We ran PET-MAD-S 1.6 (machine-learned potential) on the V_Y^{×} defect (site 2 of 2) in Y3CaSi8 (P-4m2, #115) (48-atom cell, μ_i = μ_i(pure element)) and found that its formation energy is 2.85 eV.

We ran PET-OMAD-S (machine-learned potential) on the Zn_Te^{×} defect (site 1 of 2) in ordered ZnS0.5Se0.25Te0.25 (P3m1, #156) (48-atom cell, μ_i = μ_i(pure element)) and found that its formation energy is 2.42 eV.

We ran GGA-PBEsol on CrPt7 (P-1) and found that its density of states within about 0.4 eV of the Fermi level is 1.218 states/eV per atom, its spin polarisation near the Fermi level is 27.40 % and its largest spin moment on one atom is 2.060 μB.

We ran rev-vdW-DF2 on Hf2Pt4Se8TeS3 (P1) and found that its formation energy is -0.66 eV/atom.

When AlAu2Ca (Pnma, #62) is calculated with mBEEF, the density of states within about 0.4 eV of the Fermi level is 0.329 states/eV per atom.

We ran r²SCAN on Ni2W (10-10) (P6/mmm, #191) (7.0 Å thin film) and found that its work function is 4.92 eV.

When GaNi2Sc3 (P4/mmm, #123) is calculated with MACE-MPA-0 (machine-learned potential), the formation energy is -0.54 eV/atom.

We ran GGA-PBEsol on NiCoZr4 (100) (I422, #97) (9.5 Å thin film) and found that its work function is 2.97 eV.